DFT results

## Ba-Ga-Pb compound Ba3Ga4Pb2 (C2/m)
r²SCAN results
enthalpy of formation: -0.60 eV atom⁻¹

## MgCdHg2Se4 (magnesium cadmium mercury selenide) (P4mm)
BEEF-vdW results
enthalpy of formation: -0.38 eV atom⁻¹

## V6Ga2C (vanadium gallium carbide) (I4/mmm)
WC results
remark: doubtful: it includes the strain energy of another functional's geometry
enthalpy of formation: -0.31 eV atom⁻¹

## Mg-Zr-Rh-In compound MgZrRhIn (F-43m)
HSE results
enthalpy of formation: -0.62 eV atom⁻¹